Computed values

Q: What does DFT-r2SCAN give for Ba3CaRhO6 in R-3c?
A: The 1D u_rms(Ba) at 0 K is 0.036 angstrom, the 1D u_rms(Ca) at 0 K is 0.045 angstrom, the 1D u_rms(Rh) at 0 K is 0.031 angstrom and the 1D u_rms(O) at 0 K is 0.059 angstrom.